Computed values

PBEsol+D3 gives CsAgMgTe2 in I-4m2 (+3% uniaxial strain along [100]) a strain-induced change in total energy of 4.106 meV atom⁻¹ and a tension-positive uniaxial stress of 1.343 GPa.

PET-MAD-S 1.6 (machine-learned potential) predicts that Sb1 Sc2 Te1 in P-6m2 has an isotropic shear modulus μ (Hill approximation) of 40.79 GPa, an E_VRH of 101.7 GPa, a single-crystal elastic constant C11 of 102.0 GPa, a single-crystal elastic constant C12 of 36.55 GPa, a single-crystal elastic constant C13 of 51.85 GPa and a single-crystal elastic constant C33 of 123.4 GPa.

DFT (PBEsol) predicts that ordered BaS0.2Se0.8 in Immm has a static dielectric constant ε0 of 14.2.

DFT (LDA) predicts that N6 Ta1 Ti2 Zr3 in P-3m1 has a density of electronic states g(E) within roughly 0.4 eV on either side of the Fermi level of 0.392 states/eV per atom.

rVV10 gives As1 Bi3 In4 in R3m a theoretical E_gap of 0.00 eV.

DFT (PBEsol) predicts that CuMg2AlS4 in I-42m has a formation energy of -1.12 eV per atom.

hybrid DFT (HSE06) predicts that Cs1 H1 I2 in I4/mcm has an elastic Debye temperature θD of 95.16 K.

GW (G0W0@r2SCAN) gives R-diniobium pentoxide ([010] axis strained uniaxially by -2%) a theoretical E_gap of 3.91 eV. In experiments on unstrained Nb2O5 (orthorhombic, Pbam), the band gap is 3.5 eV.

DFT (PBEsol) predicts that BaCuSn in P-6m2 has an elastic Debye temperature θD of 171.4 K.

DFT (r2SCAN) gives Br6 Sr1 Th1 in R-3 (biaxially strained by -2% in the (0001) plane) a cell parameter a of 7.063 angstrom, a c lattice constant of 20.67 angstrom, a mass density of 4.456 g cm⁻³, a mean distance to the closest neighbouring atom of 2.872 angstrom, a shortest center-to-vertex distance in the Th coordination polyhedron of 2.846 angstrom and a maximum first-shell bond length around thorium of 2.846 angstrom.

SevenNet-0 (machine-learned potential) gives Ag1 Au1 In1 Pd1 in I-4m2 (remark: without LO-TO splitting) a maximum zone-center phonon frequency (no LO-TO splitting) of 134 cm⁻¹.

DFT (PBEsol) gives MgZn2O3 in I-4m2 (at 2 GPa) (remark: without LO-TO splitting) a maximum zone-center phonon frequency (no LO-TO splitting) of 589 cm⁻¹.